Computed values

Calculations on CrNbN in P4/nmm with DFT-r2SCAN yield an absolute value of eQV_zz/h at the niobium nucleus of 43.4 MHz, a highest nuclear quadrupole resonance frequency of niobium of 7.23 MHz, an EFG tensor eigenvalue Vzz for N of 1.12 ×10²¹ V/m², an electric field gradient asymmetry η at the nitrogen nucleus of 0.00, an absolute value of eQV_zz/h at the nitrogen nucleus of 0.556 MHz and a highest nuclear quadrupole resonance frequency of nitrogen of 0.417 MHz.
Calculations on calcium platinum oxide (CaPt2O4) in P42/mmc, tetragonal with DFT-r2SCAN yield an absolute value of eQV_zz/h at the oxygen nucleus of 6.20 MHz and a highest nuclear quadrupole resonance frequency of oxygen of 1.69 MHz.
With DFT-r2SCAN, we obtain for La2MnNiGe4 in Amm2 an absolute value of eQV_zz/h at the nickel nucleus of 5.32 MHz and a highest nuclear quadrupole resonance frequency of nickel of 2.91 MHz.
With DFT-r2SCAN, we obtain for the Sc-Cu-In compound Sc5CuIn3 in P63/mcm, hexagonal an absolute value of eQV_zz/h at the indium nucleus of 207 MHz and a highest nuclear quadrupole resonance frequency of indium of 32.1 MHz.
With r2SCAN+rVV10, we obtain for Na3Sr3AlAs4 in P63mc an absolute value of eQV_zz/h at the strontium nucleus of 23.3 MHz, a highest nuclear quadrupole resonance frequency of strontium of 3.69 MHz, an EFG tensor eigenvalue Vzz for Al of 0.90 ×10²¹ V/m², an electric field gradient asymmetry η at the aluminum nucleus of 0.00, an absolute value of eQV_zz/h at the aluminum nucleus of 3.20 MHz and a highest nuclear quadrupole resonance frequency of aluminum of 0.959 MHz.
With DFT-r2SCAN, we obtain for the Sc-Ni-Cu compound ScNi2Cu3 in P6/mmm, hexagonal an absolute value of eQV_zz/h at the nickel nucleus of 2.11 MHz, a highest nuclear quadrupole resonance frequency of nickel of 1.06 MHz, an EFG tensor eigenvalue Vzz for Cu of 4.41 ×10²¹ V/m², an electric field gradient asymmetry η at the copper nucleus of 0.87, an absolute value of eQV_zz/h at the copper nucleus of 23.4 MHz and a highest nuclear quadrupole resonance frequency of copper of 13.1 MHz.
With DFT-r2SCAN, we obtain for Ba2Mg3ZnSn4 in P-4m2 an absolute value of eQV_zz/h at the zinc nucleus of 2.23 MHz and a highest nuclear quadrupole resonance frequency of zinc of 0.668 MHz.
With r2SCAN+rVV10, we obtain for potassium calcium copper chloride (K2CaCu2Cl6) in C2/m, monoclinic an absolute value of eQV_zz/h at the calcium nucleus of 1.00 MHz, a highest nuclear quadrupole resonance frequency of calcium of 0.208 MHz, an EFG tensor eigenvalue Vzz for Cu of 11.8 ×10²¹ V/m², an electric field gradient asymmetry η at the copper nucleus of 0.05, an absolute value of eQV_zz/h at the copper nucleus of 62.6 MHz and a highest nuclear quadrupole resonance frequency of copper of 31.3 MHz.
Calculations on NaB(OH)4 in P212121, orthorhombic with DFT-r2SCAN yield an absolute value of eQV_zz/h at the boron nucleus of 0.179 MHz and a highest nuclear quadrupole resonance frequency of boron of 0.102 MHz.
With r2SCAN+rVV10, we obtain for KScGeS4 in P21/m, monoclinic an absolute value of eQV_zz/h at the scandium nucleus of 17.6 MHz, a highest nuclear quadrupole resonance frequency of scandium of 3.51 MHz, an EFG tensor eigenvalue Vzz for Ge of 3.41 ×10²¹ V/m², an electric field gradient asymmetry η at the germanium nucleus of 0.55, an absolute value of eQV_zz/h at the germanium nucleus of 16.1 MHz and a highest nuclear quadrupole resonance frequency of germanium of 2.63 MHz.
Calculations on the La-Ni-Zn compound LaNiZn11 in C2/m, monoclinic with DFT-r2SCAN yield an absolute value of eQV_zz/h at the nickel nucleus of 5.19 MHz and a highest nuclear quadrupole resonance frequency of nickel of 2.94 MHz.
With DFT-r2SCAN, we obtain for lanthanum rhodium copper antimonide (La2Rh5Cu2Sb) in P4/mbm, tetragonal an absolute value of eQV_zz/h at the copper nucleus of 35.1 MHz, a highest nuclear quadrupole resonance frequency of copper of 18.1 MHz, an EFG tensor eigenvalue Vzz for Sb of 5.34 ×10²¹ V/m², an electric field gradient asymmetry η at the antimony nucleus of 0.00, an absolute value of eQV_zz/h at the antimony nucleus of 70.2 MHz and a highest nuclear quadrupole resonance frequency of antimony of 21.1 MHz.
With DFT-r2SCAN, we obtain for scandium zirconium nickel silicide (ScZrNiSi2) in C2/m, monoclinic an absolute value of eQV_zz/h at the zirconium nucleus of 20.8 MHz, a highest nuclear quadrupole resonance frequency of zirconium of 5.94 MHz, an EFG tensor eigenvalue Vzz for Ni of 2.16 ×10²¹ V/m², an electric field gradient asymmetry η at the nickel nucleus of 0.93, an absolute value of eQV_zz/h at the nickel nucleus of 8.46 MHz and a highest nuclear quadrupole resonance frequency of nickel of 4.80 MHz.
With DFT-r2SCAN, we obtain for SrZn2Al2 in I4/mmm an absolute value of eQV_zz/h at the zinc nucleus of 3.42 MHz, a highest nuclear quadrupole resonance frequency of zinc of 1.02 MHz, an EFG tensor eigenvalue Vzz for Al of -1.21 ×10²¹ V/m², an electric field gradient asymmetry η at the aluminum nucleus of 0.00, an absolute value of eQV_zz/h at the aluminum nucleus of 4.30 MHz and a highest nuclear quadrupole resonance frequency of aluminum of 1.29 MHz.
With r2SCAN+rVV10, we obtain for Sr3AsN in P21/m, monoclinic an absolute value of eQV_zz/h at the nitrogen nucleus of 1.03 MHz and a highest nuclear quadrupole resonance frequency of nitrogen of 0.972 MHz.
With DFT-r2SCAN, we obtain for CuGe2P3 in Imm2 an absolute value of eQV_zz/h at the germanium nucleus of 23.7 MHz and a highest nuclear quadrupole resonance frequency of germanium of 3.95 MHz.